DFT results

DFT-PBE predicts that SrPbTi2O6 (space group P4mm) has a lattice parameter a of 3.928 Å and a lattice parameter c of 8.184 Å.
PBE+D3(BJ) predicts that a 2D sheet of titanium disulfide (space group P-3m1) (4 layers) has an average nearest-neighbor distance of 2.412 Å, a distance between the outermost atomic planes of 19.59 Å and an average layer-to-layer distance of 5.572 Å.
MS2 gives InBPAs (space group P3m1) a mean density of states in a window of roughly ±0.4 eV centred on E_F of 0.048 states/eV per atom.
DFT-PBE predicts that the (110) surface of TiSnS4 (space group Imma) (5.1 Å film) has an ionization potential (IP) of 6.06 eV.
PBE+D3(BJ) gives neutral antisite Se on the S sublattice (SeS) in NbWSSe3 (space group P3m1) (24-atom cell) a mean density of states in a window of roughly ±0.4 eV centred on E_F of 0.392 states/eV per atom.
DFT-r2SCAN gives In3Al2GaN6 (space group Cm) a ΔH_f of -0.58 eV per atom.
DFT-PBEsol gives an I atom occupying a Se lattice site (ISe) (site 1 of 3) in ordered WSe1.5Te0.5 (space group P-3m1) (1 in 18) (remark: doubtful: the moment doesn't fit the electron count, so bands are partly filled on this k-mesh) a computed energy of the lowest unoccupied state relative to the highest occupied state of 0.000 eV.
revPBE predicts that the (001) surface of Co (space group Fm-3m) (3.5 Å film) has a mean density of states in a window of roughly ±0.2 eV centred on E_F of 1.139 states/eV per atom, a spin polarization P close to the Fermi level of -73.98 % and a largest single-site spin moment (m_max) of 1.801 μB.
DFT-PBE predicts that a (10-10) slab of ScInGa2O6 (space group P-3m1) (5.7 Å film) has an ionization potential (IP) of 6.77 eV.
DFT-PBE gives a Hf atom occupying an Y lattice site (HfY) (site 1 of 2) in ordered YTa0.5Nb0.5O4 (space group C2) (1 in 4) a computed largest eigenvalue gap in the neighborhood of the Fermi level of 3.177 eV and a computed energy of the lowest unoccupied state relative to the highest occupied state of 0.111 eV.
r²SCAN+rVV10 predicts that a (001) slab of NiCu (space group C2/m) (16.8 Å film) (remark: doubtful) has a mean density of states in a window of roughly ±0.2 eV centred on E_F of 1.074 states/eV per atom.
PBE+D3(BJ) gives a neutral N vacancy (VN) (next to 1 Si) in zinc silicon nitride (space group P3m1) (36-atom cell) a largest single-site spin moment (m_max) of 0.242 μB.